| Formula | Case | Method | Remark | Initial-state Ga 1s binding-energy shift (relative to its element's mean in the defect-free film) [eV] | Initial-state Ga 1s binding-energy shift (relative to the same atom without the defect) [eV] |
|---|---|---|---|---|---|
| a-InGaZnO₄ | Ga atom (bonded to 5 O; 3.27 Å from the defect) at an O vacancy holding two H (charge 0; as two H on metals; the missing O was bonded to 3 In and 1 Zn; nearest metals In at 2.1 Å, In at 2.3 Å, Zn at 2.3 Å, In at 2.4 Å and Zn at 2.9 Å) | DFT (r2SCAN) | not checked against measurements; a learned potential made the glass; includes a lasting rearrangement of the glass; with the core hole its sign may differ | 0.44 | 0.15 |